Calculations on MgNiIrZn (F-43m) with r2SCAN meta-GGA yield a PDOS(E$_{F}$) of nickel 3d orbitals per eV per atom of Ni of 0.59, a PDOS(E$_{F}$) of iridium 5d orbitals per eV per atom of Ir of 0.53 and a PDOS(E$_{F}$) of zinc 3d orbitals per eV per atom of Zn of 0.014. With r2SCAN meta-GGA, we obtain for Cu3Au2Al2 (C2/m) a PDOS(E$_{F}$) of copper 3d orbitals per eV per atom of Cu of 0.099, a PDOS(E$_{F}$) of gold 5d orbitals per eV per atom of Au of 0.083 and a PDOS(E$_{F}$) of aluminum 3p orbitals per eV per atom of Al of 0.34. With r2SCAN meta-GGA, we obtain for V$_{2}$NiGe (P4/mmm) a PDOS(E$_{F}$) of vanadium 3d orbitals per eV per atom of V of 0.50, a PDOS(E$_{F}$) of nickel 3d orbitals per eV per atom of Ni of 0.49, a PDOS(E$_{F}$) of germanium 4s orbitals per eV per atom of Ge of 0.004 and a PDOS(E$_{F}$) of germanium 4p orbitals per eV per atom of Ge of 0.14. With r2SCAN meta-GGA, we obtain for PtAg$_{15}$ (P-6m2) a PDOS(E$_{F}$) of platinum 5d orbitals per eV per atom of Pt of 0.32 and a PDOS(E$_{F}$) of silver 4d orbitals per eV per atom of Ag of 0.042. Calculations on La$_{2}$FeSi$_{2}$ (C2/m) with r2SCAN meta-GGA yield a PDOS(E$_{F}$) of lanthanum 5d orbitals per eV per atom of La of 0.53, a PDOS(E$_{F}$) of lanthanum 4f orbitals per eV per atom of La of 0.065, a PDOS(E$_{F}$) of iron 3d orbitals per eV per atom of Fe of 0.91 and a PDOS(E$_{F}$) of silicon 3p orbitals per eV per atom of Si of 0.14. Calculations on Tl₃RhCl₇ (Cm) with r2SCAN+rVV10 yield a PDOS(E$_{F}$) of thallium 6s orbitals per eV per atom of Tl of 0.64, a PDOS(E$_{F}$) of thallium 6p orbitals per eV per atom of Tl of 0.039, a PDOS(E$_{F}$) of rhodium 4d orbitals per eV per atom of Rh of 1.35 and a PDOS(E$_{F}$) of chlorine 3p orbitals per eV per atom of Cl of 0.52. Calculations on La$_{2}$RuGa$_{12}$ (P4/nbm) with r2SCAN meta-GGA yield a PDOS(E$_{F}$) of lanthanum 5d orbitals per eV per atom of La of 0.34, a PDOS(E$_{F}$) of lanthanum 4f orbitals per eV per atom of La of 0.094, a PDOS(E$_{F}$) of ruthenium 4d orbitals per eV per atom of Ru of 0.61, a PDOS(E$_{F}$) of gallium 4s orbitals per eV per atom of Ga of 0.030 and a PDOS(E$_{F}$) of gallium 4p orbitals per eV per atom of Ga of 0.17. With r2SCAN meta-GGA, we obtain for Mn$_{3}$VS$_{6}$ (R3) a PDOS(E$_{F}$) of manganese 3d orbitals per eV per atom of Mn of 0.19, a PDOS(E$_{F}$) of vanadium 3d orbitals per eV per atom of V of 0.90 and a PDOS(E$_{F}$) of sulfur 3p orbitals per eV per atom of S of 0.24. With r2SCAN meta-GGA, we obtain for Fe$_{3}$NiRh$_{12}$ (P4/mmm) a PDOS(E$_{F}$) of iron 3d orbitals per eV per atom of Fe of 0.50, a PDOS(E$_{F}$) of nickel 3d orbitals per eV per atom of Ni of 1.06 and a PDOS(E$_{F}$) of rhodium 4d orbitals per eV per atom of Rh of 0.89. With r2SCAN meta-GGA, we obtain for Zr$_{2}$AgIn$_{5}$ (Pbam) a PDOS(E$_{F}$) of zirconium 4d orbitals per eV per atom of Zr of 0.62, a PDOS(E$_{F}$) of silver 4d orbitals per eV per atom of Ag of 0.039, a PDOS(E$_{F}$) of indium 5s orbitals per eV per atom of In of 0.044 and a PDOS(E$_{F}$) of indium 5p orbitals per eV per atom of In of 0.15. With r2SCAN meta-GGA, we obtain for LiAg$_{3}$Ir$_{2}$O$_{6}$ (C2/m) a PDOS(E$_{F}$) of silver 4d orbitals per eV per atom of Ag of 0.016, a PDOS(E$_{F}$) of iridium 5d orbitals per eV per atom of Ir of 0.86 and a PDOS(E$_{F}$) of oxygen 2p orbitals per eV per atom of O of 0.15. With r2SCAN meta-GGA, we obtain for PtAuGa (Imm2) a PDOS(E$_{F}$) of platinum 5d orbitals per eV per atom of Pt of 0.29, a PDOS(E$_{F}$) of gold 5d orbitals per eV per atom of Au of 0.097, a PDOS(E$_{F}$) of gallium 4s orbitals per eV per atom of Ga of 0.094 and a PDOS(E$_{F}$) of gallium 4p orbitals per eV per atom of Ga of 0.37. With r2SCAN meta-GGA, we obtain for LaIrCuGa$_{5}$ (Imm2) a PDOS(E$_{F}$) of lanthanum 5d orbitals per eV per atom of La of 0.53, a PDOS(E$_{F}$) of lanthanum 4f orbitals per eV per atom of La of 0.13, a PDOS(E$_{F}$) of iridium 5d orbitals per eV per atom of Ir of 0.40, a PDOS(E$_{F}$) of copper 3d orbitals per eV per atom of Cu of 0.11, a PDOS(E$_{F}$) of gallium 4s orbitals per eV per atom of Ga of 0.055 and a PDOS(E$_{F}$) of gallium 4p orbitals per eV per atom of Ga of 0.23. With r2SCAN meta-GGA, we obtain for Ta3PdAu (I4mm) a PDOS(E$_{F}$) of tantalum 5d orbitals per eV per atom of Ta of 0.61, a PDOS(E$_{F}$) of palladium 4d orbitals per eV per atom of Pd of 0.19 and a PDOS(E$_{F}$) of gold 5d orbitals per eV per atom of Au of 0.093. With r2SCAN meta-GGA, we obtain for LaPt$_{3}$Sn (I4mm) a PDOS(E$_{F}$) of lanthanum 5d orbitals per eV per atom of La of 0.51, a PDOS(E$_{F}$) of lanthanum 4f orbitals per eV per atom of La of 0.096, a PDOS(E$_{F}$) of platinum 5d orbitals per eV per atom of Pt of 0.26, a PDOS(E$_{F}$) of tin 5s orbitals per eV per atom of Sn of 0.065 and a PDOS(E$_{F}$) of tin 5p orbitals per eV per atom of Sn of 0.44. With r2SCAN+rVV10, we obtain for KTl$_{2}$Sb (Cmcm) a PDOS(E$_{F}$) of thallium 6s orbitals per eV per atom of Tl of 0.048, a PDOS(E$_{F}$) of thallium 6p orbitals per eV per atom of Tl of 0.21, a PDOS(E$_{F}$) of antimony 5s orbitals per eV per atom of Sb of 0.048 and a PDOS(E$_{F}$) of antimony 5p orbitals per eV per atom of Sb of 0.15.